{"formula": "Ag diffusion along the coincidence interface of Cu(111) with N-terminated TiN(111)", "case": "matched at 4:3 surface cells, rotated by 30°, TiN strained by -2.4% and -2.4%", "xc": "r²SCAN", "remark": "this method missed its lab check; an idealized interface", "E_segr vs the solute in its ground-state site in bulk Cu (<0 = bound) [eV]": -0.01}
{"formula": "the reaction RuCl2(CO)3* → RuCl2(CO)2* + CO* on Ru(0001) precovered with 3.9 C2H5 per nm²", "case": "1.02 nm² cell", "xc": "rev-vdW-DF2", "remark": "this method missed its lab check on clean surfaces' barriers", "transition-state energy relative to the adsorbed reactant [eV]": 0.46, "apparent activation energy relative to the gas-phase reactant [eV]": -3.82, "TS energy shift, covered minus clean surface, gas-referenced [eV]": 0.82}
{"formula": "molybdenum mononitride", "sg": "No. 62", "case": "bound He–vacancy pair, with the vacancy on the N site,", "xc": "r2SCAN+rVV10 on rescaled r2SCAN geometries", "remark": "not checked against measurements", "log10 of the vacancy-to-host-atom ratio at which half of the helium is trapped at 100 °C": -11.1, "log10 of the vacancy-to-host-atom ratio at which half of the helium is trapped at 400 °C": -6.6, "log10 of the vacancy-to-host-atom ratio at which half of the helium is trapped at 800 °C": -4.6}
{"formula": "amorphous multicomponent oxide with In, Ga and Zn cations in a mole ratio of 1:1:4", "case": "Zn atom (neighbours O at 1.92, 1.93, 2.00 and 2.08 Å; nearest metal Zn at 2.96 Å; 2.37 Å from the defect) at interstitial H (charge +1; as a hydroxyl; nearest metals Zn at 2.4 Å, Ga at 2.4 Å, Zn at 2.6 Å, In at 2.7 Å and Ga at 2.8 Å)", "xc": "r²SCAN", "remark": "not checked against measurements; a learned potential made the glass; includes a lasting rearrangement of the glass; without the cell's charged background, about 0.2 eV higher per unit of positive charge; with the core hole its sign may differ", "Zn 1s binding energy shift in the initial-state approximation, relative to the Zn mean in the pristine film [eV]": 0.55, "change in the atom's initial-state Zn 1s binding energy on introducing the defect [eV]": 0.45}
{"formula": "SiI4 on Si-terminated HfSi(210) (b < c < a setting)", "xc": "detailed balance with unit sticking on r2SCAN+rVV10//rev-vdW-DF2", "remark": "the same calculation in rev-vdW-DF2 missed its lab check on binding energies; an adsorbate has partly split; a pose with a barely broken bond is lower; some starts fell apart, so it may be short-lived", "lg(k_des/s⁻¹) at T = 200 °C": -18.0, "lg(k_des/s⁻¹) at T = 300 °C": -12.1, "lg(k_des/s⁻¹) at T = 400 °C": -7.9}
{"formula": "interstitial O in amorphous In-Ga-Zn oxide (In:Ga:Zn = 4:2:3)", "case": "at a site where it rests at charge 0 as a peroxide ion, with O bonded to In at 2.12 Å, In at 2.20 Å, In at 2.55 Å, and O bonded to Zn at 1.94 Å, In at 2.18 Å, Ga at 2.23 Å, Fermi level at the conduction band minimum, against ½O2", "xc": "DD-PBE0", "remark": "a learned potential made the glass; not checked against measurements, and a related check on crystals missed; a single hole may be bound too weakly; one site in one model; includes a lasting rearrangement of the glass", "defect formation energy, q = -1 [eV]": 0.01}
{"formula": "quartz (silica)", "sg": "No. 154", "case": "Ge_Si–Zr_Si complex, charge -1, spin 1/2, about C1 symmetry, nucleus: Zr with 5 O at 1.92 to 2.57 Å, part of the defect, 3.15 Å from the atom with the most spin", "xc": "PBEsol on HSE06 geometries", "remark": "a lower, rearranged state exists", "e²qQ/h (⁹¹Zr) [MHz]": 70.3, "Voronoi atomic spin population ρ [electrons]": 0.005}
{"formula": "added nitrogen atom in amorphous Ru72B28", "case": "mean value for the set of cells", "xc": "r²SCAN", "remark": "not checked against measurements; a most stable site has a host atom moved to another place, and a lower one may have been missed; an unconverged hop may be higher; a learned potential made the glass", "zero-point correction to the activation energy of diffusion [eV]": -0.03}